Task: estimate the DFT (r2SCAN) result for FeNi (C2/m).
Answer: formation energy per atom 0.0 eV atom⁻¹

Q: What does DFT (r2SCAN) give for Ni2PdSe2 (I4/mmm)?
A: The formation energy per atom is -0.3 eV atom⁻¹.

Task: estimate the r2SCAN+rVV10 result for iridium triiodide (R-3).
Answer: formation energy per atom -0.2 eV atom⁻¹

Q: What does DFT (r2SCAN) give for ScSnF7 (P21/c)?
A: The formation energy per atom is -3.4 eV atom⁻¹.

Task: estimate the r2SCAN+rVV10 result for La$_{3}$CBi (Cmmm).
Answer: formation energy per atom -0.7 eV atom⁻¹

Q: What does r2SCAN+rVV10 give for Fr$_{2}$BrCl$_{7}$ (I4/mmm)?
A: The formation energy per atom is -1.1 eV atom⁻¹.

Task: estimate the r2SCAN+U result for CsAg$_{2}$CeBr$_{6}$ (R3).
Answer: formation energy per atom -1.5 eV atom⁻¹

Task: estimate the r2SCAN+U result for RbCeF$_{4}$ (Pnma).
Answer: formation energy per atom -4.0 eV atom⁻¹